| crystal | symmetry | system | theory | remark | E_form [eV] |
|---|---|---|---|---|---|
| Ni2AgAl3 | P4/mmm | neutral N interstitial, 24-atom cell, from the pure elements | DFT (r2SCAN) | doubtful | 1.1 |
| rhombohedral Cs2TlTiCl6 | R-3 | neutral missing cesium atom (v_Cs), 30-atom cell, μ_i = μ_i(pure element) | DFT (r2SCAN) | doubtful: the run may have ended in a false, metastable or unconverged electronic or spin state | 3.5 |
| Hf2CoNi2Si4 | P3m1 | neutral Hf vacancy (next to 3 Co), 36-atom cell, from the pure elements | DFT-PBEsol | - | 3.1 |
| triclinic La8Ru3Pt2 | P-1 | neutral platinum-on-ruthenium antisite defect (Pt_Ru) (6-fold site), 26-atom cell, μ_i = μ_i(pure element) | DFT (r2SCAN) | - | -1.9 |
| orthorhombic Sc4InGaN6 | Pmm2 | neutral missing nitrogen atom (v_N) (site 5 of 6), 24-atom cell, μ_i = μ_i(pure element) | DFT-PBEsol | - | 2.9 |
| Ge3Si5 | I-42m | neutral Si vacancy (next to 4 Si), 64-atom cell, Ge-rich | DFT (r2SCAN) | doubtful | 4.1 |
| triclinic ordered Hf0.5Zr0.5S0.75Se1.25 | P1 | neutral missing sulfur atom (v_S) (site 2 of 3), 48-atom cell, μ_i = μ_i(pure element) | optB88-vdW | doubtful: it includes the strain energy of another functional's geometry | 4.0 |
| tetragonal Pd5CdP | P4/mmm | neutral nitrogen interstitial (N_i), 28-atom cell, μ_i = μ_i(pure element) | DFT (r2SCAN) | - | 2.4 |
| orthorhombic Y2MnS4 | Cmc21 | neutral missing sulfur atom (v_S) (site 3 of 4), 28-atom cell, μ_i = μ_i(pure element) | DFT (LDA) | not the ground state; doubtful: it includes the strain energy of another functional's geometry | 4.3 |
| trigonal Cd5HgS3Se3 | P3m1 | neutral missing selenium atom (v_Se) (next to 1 Cd and 3 Hg), 48-atom cell, μ_i = μ_i(pure element) | hybrid DFT (HSE06) | - | 2.2 |
| Mg2Pb2S3Se | Pm | neutral Se-on-S antisite (site 3 of 3), 32-atom cell, from the pure elements | hybrid DFT (HSE06) | doubtful: it includes the strain energy of another functional's geometry | 0.1 |
| hexagonal Ni6Zn2Ge | P-62m | neutral oxygen interstitial (O_i), 27-atom cell, μ_i = μ_i(pure element) | hybrid DFT (HSE06) | doubtful: it includes the strain energy of another functional's geometry | 0.4 |
| tetragonal Zr4PdAg | P4/mmm | neutral missing palladium atom (v_Pd), 24-atom cell, μ_i = μ_i(pure element) | MACE-MPA-0 (machine-learned potential) | - | 2.2 |
| Cu11Sb3 | Pm | neutral Cu vacancy (site 2 of 11), 28-atom cell, Cu-rich | hybrid DFT (HSE06) | doubtful: it includes the strain energy of another functional's geometry | 0.0 |
| tetragonal PdCu2In | P4/mmm | neutral missing indium atom (v_In), 32-atom cell, μ_i = μ_i(pure element) | hybrid DFT (HSE06) | doubtful: it includes the strain energy of another functional's geometry | 1.5 |
| monoclinic ZrRuSi | Cc | neutral ruthenium-on-silicon antisite defect (Ru_Si) (next to 6 Ru and 3 Zr), 36-atom cell, μ_i = μ_i(pure element) | PET-OMat-S (machine-learned potential) | doubtful | 2.3 |
| hexagonal ZrMn6AlSn5 | P-6m2 | neutral aluminum-on-tin antisite defect (Al_Sn) (site 3 of 4), 39-atom cell, μ_i = μ_i(pure element) | DFT (LDA) | doubtful: it includes the strain energy of another functional's geometry | 0.0 |
| orthorhombic Ag5Al | Pmmn | neutral missing silver atom (v_Ag) (site 2 of 3), Al-rich case, periodic cell with 24 atoms | DFT (r2SCAN) | - | 0.8 |
| tetragonal Zr4AuGa | P4/mcc | neutral gold interstitial (Au_i), 24-atom cell, μ_i = μ_i(pure element) | PET-OMat-S (machine-learned potential) | - | 1.6 |
| SnPt2S2Se4 | C2/m | neutral Sn-on-Pt antisite, 27-atom cell, from the pure elements | DFT (LDA) | doubtful: it includes the strain energy of another functional's geometry | 0.0 |
| tetragonal BaCaCuBiO5 | P4mm | neutral calcium-on-barium antisite defect (Ca_Ba), 36-atom cell, μ_i = μ_i(pure element) | optB88-vdW | doubtful: it includes the strain energy of another functional's geometry | 0.1 |
| orthorhombic ordered In0.5Ga0.5P0.25Sb0.75 | Amm2 | neutral antimony-on-phosphorus antisite defect (Sb_P), 32-atom cell, μ_i = μ_i(pure element) | optB88-vdW | doubtful: it includes the strain energy of another functional's geometry | 0.2 |
| orthorhombic ordered Hf0.5Ti0.5Si2 | F222 | neutral titanium-on-hafnium antisite defect (Ti_Hf), 36-atom cell, μ_i = μ_i(pure element) | PET-OMAD-S (machine-learned potential) | - | -0.3 |
| cubic U4Re7Si6 | Im-3m | neutral missing uranium atom (v_U), 34-atom cell, μ_i = μ_i(pure element) | MACE-MPA-0 (machine-learned potential) | - | 4.1 |
| In4GaAl3N8 | Pm | neutral Al interstitial, 32-atom cell, from the pure elements | PET-OMat-S (machine-learned potential) | - | 3.1 |
| Zr2VSe6 | - | neutral zirconium-on-vanadium antisite defect (Zr_V) in a sheet, 36-atom cell, μ_i = μ_i(pure element) | MACE-MPA-0 (machine-learned potential) | - | -2.2 |
| triclinic ordered WReS0.5Se3.5 | P1 | neutral missing selenium atom (v_Se) (site 6 of 7), 24-atom cell, μ_i = μ_i(pure element) | DFT (r2SCAN) | doubtful: it includes the strain energy of another functional's geometry | 2.1 |
| monoclinic TiHf5C5N | P2/m | neutral carbon interstitial (C_i), 24-atom cell, μ_i = μ_i(pure element) | MACE-MPA-0 (machine-learned potential) | - | 3.7 |
| monoclinic Ga5AlN3P3 | Cm | neutral hydrogen interstitial (H_i), 36-atom cell, μ_i = μ_i(pure element) | DFT-PBEsol | - | 1.5 |
| monoclinic ZrTi2O6 | C2 | neutral missing oxygen atom (v_O) (site 1 of 3), 36-atom cell, μ_i = μ_i(pure element) | DFT (r2SCAN) | doubtful: it includes the strain energy of another functional's geometry | 6.3 |
| tetragonal Ba5Sr4 | I4/mmm | neutral missing strontium atom (v_Sr), Ba-rich case, periodic cell with 27 atoms | r2SCAN+SOC | doubtful: it includes the strain energy of another functional's geometry | 1.0 |
| rhombohedral Ti2Fe3Sb2 | R3m | neutral hydrogen interstitial (H_i), 28-atom cell, μ_i = μ_i(pure element) | DFT (r2SCAN) | doubtful: the run may have ended in a false, metastable or unconverged electronic or spin state | 1.7 |